monoclinic Cr2NpO8Pa [#5]; r2SCAN+U; me* 34.00 m0
orthorhombic F6Rh; r2SCAN+rVV10; me* 40.00 m0
monoclinic B2BeCaO5 [#14]; r2SCAN with spin–orbit coupling; SOC-induced valence-band spin splitting 0.00 meV; valence-band spin-splitting constant 0.00 eV Å; conduction-band spin splitting 0.00 meV; coefficient α of the linear-in-k spin splitting in the conduction band 0.00 eV Å
tetragonal GeScTi [#129]; r2SCAN meta-GGA; Sc 3d contribution to N(EF) in states per eV per Sc atom 1.10; Ti 3d contribution to N(EF) in states per eV per Ti atom 0.59; Ge 4s contribution to N(EF) in states per eV per Ge atom 0.003; Ge 4p contribution to N(EF) in states per eV per Ge atom 0.080
monoclinic Br2MoO2 [#9]; r2SCAN+rVV10; elastic tensor component C11 31.6 GPa; elastic tensor component C12 10.6 GPa; elastic tensor component C13 11.3 GPa; elastic tensor component C22 76.8 GPa; elastic tensor component C23 42.8 GPa; elastic tensor component C33 66.9 GPa
Sr2ZnP2 [Cmc21]; r2SCAN+rVV10; electron effective mass along [100] 0.17 m0; c-axis electron effective mass 0.65 m0; electron mass parallel to the b-axis 1.3 m0
monoclinic PSSc4Te2 [#10]; r2SCAN meta-GGA; volume-specific absorption cross-section σ_abs/V of a small sphere in H₂O (400–700 nm) 16 μm²/μm³; volume-specific absorption cross-section σ_abs/V of a small sphere in H₂O (700–1350 nm) 11 μm²/μm³
tetragonal BiCa3Te4 [#139]; r2SCAN+rVV10; theoretical fundamental gap including spin–orbit effects 0.00 eV
monoclinic Cs3Te11Ti3 [#14]; r2SCAN+rVV10; E above hull 0.0 meV/atom; cohesive energy per atom 3.50 eV/atom; calculated density 5.16 g/cc; heat of formation with spin-orbit effects included -0.869 eV/atom
hexagonal CePbRh [#189]; r2SCAN meta-GGA; density of states at the Fermi energy 1.63 per eV per atom
Sc2CuGa3 [Fmmm]; r2SCAN meta-GGA; density of states at the Fermi energy 0.60 per eV per atom
LiAc3Cr2O9 [C2]; r2SCAN+U; electron mass parallel to the b-axis 9.2 m0; electron effective mass along [100] 27 m0